With r2SCAN, we obtain for an ordered alloy with Pb substituting for 1 of 16 Mo atoms in Mo (space group Im-3m) (neutral Mo15Pb supercell, space group Pm-3m, uniaxial tension along [100], transverse stresses relaxed) a transverse strain (perpendicular to the load and to [010], at 1% tensile strain) of -0.3 %, a transverse strain (perpendicular to the load and to [010], at 2.5% tensile strain) of -0.7 %, a transverse strain (perpendicular to the load and to [010], at 5% tensile strain) of -1.4 %, a transverse strain (perpendicular to the load and to [010], at 7.5% tensile strain) of -2.2 %, a transverse strain (perpendicular to the load and to [010], at 10% tensile strain) of -2.9 % and a transverse strain (perpendicular to the load and to [010], at 12.5% tensile strain) of -3.8 %.

Calculations on an ordered alloy with Cr substituting for 1 of 16 Cu atoms in Cu (space group Fm-3m) (Cu15Cr (neutral, Im-3m), loaded in tension along [110] with the transverse and shear stresses relaxed) with r2SCAN yield a transverse strain (perpendicular to the load and to [001], at 1% tensile strain) of 0.2 %, a transverse strain (perpendicular to the load and to [001], at 2.5% tensile strain) of 0.4 %, a transverse strain (perpendicular to the load and to [001], at 5% tensile strain) of 1.0 %, a transverse strain (perpendicular to the load and to [001], at 6.2% tensile strain) of 1.4 %, a transverse strain (perpendicular to the load and to [001], at 7.5% tensile strain) of 1.8 % and a transverse strain (perpendicular to the load and to [001], at 8.1% tensile strain) of 2.0 %.

Calculations on BaF2 (space group Fm-3m) (CaF2 prototype, tensile axis ∥ [100], all other σ_ij = 0) with r2SCAN (remark: past the first instability in r2SCAN) yield a transverse strain (perpendicular to the load and to [010], at 47.5% tensile strain) of -3.8 %, a transverse strain (perpendicular to the load and to [010], at 50% tensile strain) of -3.2 %, a transverse strain (perpendicular to the load and to [010], at 52.5% tensile strain) of -2.6 %, a transverse strain (perpendicular to the load and to [010], at 55% tensile strain) of -1.8 % and a transverse strain (perpendicular to the load and to [010], at 57.5% tensile strain) of -0.9 %.

Calculations on MgF2 (space group P42/mnm) (rutile-type structure, in tension along [100], other stresses relaxed) with r2SCAN yield a transverse strain (perpendicular to the load and to [010], at 1% tensile strain) of -0.1 %, a transverse strain (perpendicular to the load and to [010], at 2.5% tensile strain) of -0.3 %, a transverse strain (perpendicular to the load and to [010], at 5% tensile strain) of -0.6 %, a transverse strain (perpendicular to the load and to [010], at 7.5% tensile strain) of -0.9 %, a transverse strain (perpendicular to the load and to [010], at 10% tensile strain) of -1.2 % and a transverse strain (perpendicular to the load and to [010], at 12.5% tensile strain) of -1.4 %.

With r2SCAN, we obtain for PtAl2 (space group Fm-3m) (CaF2 prototype, tensile axis ∥ [211], all other σ_ij = 0) a transverse strain (along [01-1], at 1% tensile strain) of -0.4 %, a transverse strain (along [01-1], at 2.5% tensile strain) of -1.1 %, a transverse strain (along [01-1], at 5% tensile strain) of -2.5 % and a transverse strain (along [01-1], at 6.2% tensile strain) of -3.8 %.

Calculations on PdSi (space group Pnma) (MnP-type structure, axes b < a < c, in tension along [010], other stresses relaxed) with r2SCAN yield a transverse strain (along [100], at 1% tensile strain) of -0.3 %, a transverse strain (along [100], at 2.5% tensile strain) of -0.7 %, a transverse strain (along [100], at 5% tensile strain) of -1.3 %, a transverse strain (along [100], at 7.5% tensile strain) of -1.9 %, a transverse strain (along [100], at 10% tensile strain) of -2.4 % and a transverse strain (along [100], at 12.5% tensile strain) of -2.8 %.

Calculations on WSe2 (space group P63/mmc) (2H polytype, in tension along [10-10], other stresses relaxed) with r²SCAN+rVV10 yield a transverse strain (perpendicular to the load and to [-12-10], at 30% tensile strain) of -5.0 % and a transverse strain (perpendicular to the load and to [-12-10], at 32.5% tensile strain) of -4.9 %.

Calculations on SiO2 (space group P4_12_12) (low-cristobalite structure, pulled along [110], all other stress components zero) with r2SCAN (remark: the structure may change to another form before the highest stress; past the peak, where the crystal may have given way; past the first instability in r2SCAN) yield a transverse strain (along [001], at 55% tensile strain) of -1.1 %.

With r2SCAN, we obtain for InAs (space group F-43m) (under uniaxial compression along [100], all other stress components relaxed) a transverse strain (perpendicular to the load and to [010], at 24% compressive strain) of 10.1 %, a transverse strain (perpendicular to the load and to [010], at 26% compressive strain) of 11.0 %, a transverse strain (perpendicular to the load and to [010], at 28% compressive strain) of 11.9 % and a transverse strain (perpendicular to the load and to [010], at 30% compressive strain) of 12.8 %.

Calculations on ZrN (space group Fm-3m) (under uniaxial compression along [100], all other stress components relaxed) with r2SCAN yield a transverse strain (along [010], at 12% compressive strain) of 2.7 %.